DFT-r2SCAN predicts that Si3Ge (P-4m2) with O on 2.08% of the Si sites (7.5×10²⁰ cm⁻³) (ordered alloy, periodic array of neutral dopants, site beside 2 Si and 2 Ge, at the undoped r2SCAN lattice, site symmetry mm2, no spin-orbit coupling) (remark: not checked against measurements; the valence band edge is ill-defined) has a calculated average position of the impurity-derived gap band with respect to the valence band top of 0.41 eV, a calculated in-gap impurity band minimum (energy above the VBM) of 0.21 eV, a calculated high-energy edge of the impurity band in the forbidden gap, measured from the top of the valence band of 0.73 eV, a degree of filling of the impurity band in the forbidden gap of 0.0 %, a degree of localisation on O of the impurity band in the gap of 1 % and a percentage of the dopant-induced band in the gap residing on the atoms next to oxygen of 47 %.

TASK on r²SCAN geometries predicts that cerium-doped c-SrTiO3 (Pm-3m) (Ce on 12.5% of Ti sites, 2.1×10²¹ Ce atoms per cm³) (periodic array of neutral dopants, at the undoped r2SCAN lattice, no spin-orbit coupling) (remark: not checked against measurements; forms that distort the whole host were lower) has a calculated average position of the impurity-derived gap band with respect to the valence band top of 0.06 eV, a calculated in-gap impurity band minimum (energy above the VBM) of -0.40 eV, a calculated high-energy edge of the impurity band in the forbidden gap, measured from the top of the valence band of 0.19 eV, a degree of filling of the impurity band in the forbidden gap of 100 %, a degree of localisation on Ce of the impurity band in the gap of 12 % and a percentage of the dopant-induced band in the gap residing on the atoms next to cerium of 46 %.